Calculated properties

When monoclinic Ag2 Au5 In3 (001) (space group C2/c, monoclinic) (7.7 Å thick film) is calculated with SOGGA (remark: doubtful: it includes the strain energy of another functional's geometry), the surface energy is 0.96 J/m².